First-principles data

Compound, Case, Method, Remark, Shortest bond from adsorbate C to surface Si [Å], C-H bond length within the adsorbate [Å]
CH3 on Si-terminated tetragonal WSi2(112) with 12.9 preadsorbed O atoms per nm², periodic surface cell of 1.24 square nanometres, rev-vdW-DF2, the surface itself rearranges; may include a further rebuilding of the surface, 1.87, 1.10